First-principles data

Ga3Al2N4P in R3m, #160, pressure: 6 GPa; r2SCAN; lattice constant a: 3.219 Å; lattice parameter c: 40.35 Å; calculated density: 4.815 g/cm³; average distance from each atom to its closest neighbor: 1.938 Å; d_min(N–first shell): 1.873 Å; maximum distance from N to its first-shell neighbors: 1.963 Å
Mn3Ni2IrSi6 in C2/m, #12; AM05; near-Fermi-level density of states (DOS, window half-width ≈ 0.4 eV): 0.478 states/eV per atom